DFT results

With DD-RSH-CAM, we obtain for Cs2SrCaI6 [Fm-3m] a calculated energy gap of 5.87 eV.

With HSE06, we obtain for Al2B3N5 [I-4m2] (2 GPa) a calculated energy gap of 3.75 eV.

With HSE06, we obtain for Zr2S [P63/mmc] (under uniaxial strain of +1.5% in the [0001] direction, other dimensions fixed) a calculated energy gap of 0.00 eV.

Calculations on CsRbCd2P2 [P4mm] ((001)-plane biaxial strain: +0.8%) with PBEsol0+SOC yield a calculated energy gap of 1.71 eV.

In experiments on CuGaSe2 (I-42d), the band gap is 1.68 eV (chalcopyrite, 300 K). With rev-vdW-DF2, we obtain for chalcopyrite CuGaSe2 [I-42d] (remark: doubtful: the gap is so narrow that the bands may be crossed or inverted) a calculated energy gap of 0.13 eV.

With B1WC, we obtain for Bi6WO12 [R-3] (shear strain of +4.5% between the [1-100] and [11-20] directions) a calculated energy gap of 3.37 eV.

With r2SCAN, we obtain for GaAl2P3 [Imm2] ((001)-plane biaxial strain: +3%) a calculated energy gap of 1.59 eV.

With r2SCAN, we obtain for NaYRuH6 [F-43m] (-0.8% biaxial strain in the (111) plane) a calculated energy gap of 2.94 eV.

Calculations on NaInSiF6 [P312] with HSE06 yield a calculated energy gap of 5.30 eV.

With HSE12s+SOC, we obtain for Ti2NbSi2 [P4/mbm] (uniaxial strain ∥ [110]: +1.5%) a calculated energy gap of 0.00 eV.

With DD-RSH-CAM, we obtain for KMgCuS2 [P2/c] (shear strain of +4.5% between the [001] and [010] directions) a calculated energy gap of 4.87 eV.

With CAM-B3LYP+SOC, we obtain for InAlO3 [R3c] a calculated energy gap of 7.30 eV.

Calculations on In2SnF4 [I4/mmm] with HSEsol+SOC yield a calculated energy gap of 1.54 eV.

As measured, unstrained Pt3In (Cu3Au type, Pm-3m) has a band gap of 0 eV (a metal, no gap). With r²SCAN-L, we obtain for L12 Pt3In [Pm-3m] (+0.8% biaxial strain in the (111) plane) a calculated energy gap of 0.00 eV.

Calculations on PbSnTe2 [R3m] (uniaxial strain ∥ [1-100]: -2.4%) with LDA yield a calculated energy gap of 0.00 eV.

Calculations on TaRh2B4 [Immm] (-0.75% uniaxial strain along [001]) with HSE06 yield a calculated energy gap of 0.00 eV.